First-principles data

| crystal | space group | system | method | remark | result | lab value |
|---|---|---|---|---|---|---|
| HgCdSTe | R3m, No. 160 | - | PET-OMat-S (machine-learned potential) | - | B_0 38 GPa | - |
| Pb5S3Se2 | Imm2, No. 44 | - | PBE | - | cell length a 4.302 Å; lattice parameter b 21.54 Å; cell parameter along the c axis 6.110 Å; density 7.568 g cm⁻³; mean NN distance 2.980 Å | - |
| Mo4S3Se5 | P3m1, No. 156 | - | PBE0@PBE | - | calculated lowest direct band-gap energy E_dir 2.392 eV | - |
| CaNi9Ag2 | P6_3/mmc, No. 194 | - | PBE | - | largest atomic spin magnetic moment 0.520 μB | - |
| GaAlN2 | P3m1, No. 156 | +3% uniaxial strain along [0001] | CHGNet 0.3.0 (machine-learned potential) | - | strain energy 7.280 meV per atom; uniaxial stress (tension positive) 7.185 GPa | - |
| L12 TiAl3 | Pm-3m, No. 221 | - | PBEsol | - | density 3.473 g cm⁻³; mean NN distance 2.792 Å; cell length a 3.949 Å; average of the 12 shortest interatomic distances from the Al site 2.792 Å | a = 3.967 Å (metastable L1_2, AuCu3 type, made by mechanical alloying); TiAl3 (I4/mmm): density = 3.36 g/cm³ |
| B2 CoFe | Pm-3m | - | WC | without LO-TO splitting | maximum zone-center phonon frequency (no LO-TO splitting) 255 cm-1 | - |
| In4AlAs5 | R3m, No. 160 | - | MACE-MPA-0 (machine-learned potential) | - | Voigt–Reuss–Hill shear modulus 22.01 GPa; VRH-averaged elastic modulus E 58.23 GPa; elastic constant C11 91.14 GPa; elastic constant C12 39.64 GPa; elastic constant C13 32.81 GPa; elastic constant C33 99.51 GPa | - |